Formula	Symmetry	System	Theory	Remark	Defect formation energy [eV]
HfCoAl	P31m, trigonal	neutral cobalt vacancy defect (6-fold site), 27-atom supercell, referenced to the pure elements	r²SCAN	-	0.7
La8RuIrPt2	P2/m	neutral Ru interstitial, 24-atom cell, from the pure elements	vdW-DF-cx	doubtful: it includes the strain energy of another functional's geometry	-0.5
RuCoNi2Si8	I4/mmm, tetragonal	neutral ruthenium-on-silicon antisite (site 1 of 2), 24-atom supercell, referenced to the pure elements	r²SCAN	-	0.9
TaNb14Mo	P4/mmm, tetragonal	neutral niobium vacancy defect (site 3 of 5), 32-atom supercell, referenced to the pure elements	GGA-PBEsol	-	2.9
HfTi4NbN6	P3m1, trigonal	neutral hafnium-on-titanium antisite (site 1 of 4), 48-atom supercell, referenced to the pure elements	GGA-PBEsol	-	0.3
Pt5InBi	P4/mmm, tetragonal	neutral platinum vacancy defect (12-fold site), 28-atom supercell, referenced to the pure elements	PET-OMAD-S (machine-learned potential)	-	0.6
TaSn2S2Se4	P3m1, trigonal	neutral tantalum vacancy defect, 36-atom supercell, referenced to the pure elements	LDA	doubtful: it includes the strain energy of another functional's geometry	3.1
La3Te2S	P-3m1, trigonal	neutral lanthanum vacancy defect (next to 6 Te), 24-atom supercell, referenced to the pure elements	N12	doubtful: it includes the strain energy of another functional's geometry	1.6
In5Ga3As5Sb3	Cm, monoclinic	neutral native indium interstitial, 48-atom supercell, referenced to the pure elements	PET-OMat-S (machine-learned potential)	-	1.6
Hf3C2Sn	P63/mmc	neutral Sn vacancy, 36-atom cell, from the pure elements	GGA-PBEsol	-	2.8
TaVO5	Pmc21, orthorhombic	neutral oxygen vacancy defect (site 5 of 5), 28-atom supercell, referenced to the pure elements	HSE06	doubtful: it includes the strain energy of another functional's geometry	1.6
LaCoN3	P-1, triclinic	neutral nitrogen vacancy defect (4-fold site), 30-atom supercell, referenced to the pure elements	GGA-PBEsol	doubtful: the cell isn't fully relaxed	1.8
Zn8SeTe7	Cm, monoclinic	neutral native zinc interstitial, 32-atom supercell, referenced to the pure elements	HSE06	doubtful: it includes the strain energy of another functional's geometry	2.2
CsSbCl6	R-3, rhombohedral	neutral cesium vacancy defect, 32-atom supercell, referenced to the pure elements	rMS-RPBEl	doubtful: it includes the strain energy of another functional's geometry	5.5
Y2PtNi3Si4	P-4m2, tetragonal	neutral yttrium vacancy defect, 30-atom supercell, referenced to the pure elements	GGA-PBEsol	-	4.8
Hf3GaC2	P63/mmc, hexagonal	neutral gallium-on-carbon antisite, 36-atom supercell, referenced to the pure elements	r²SCAN	-	4.6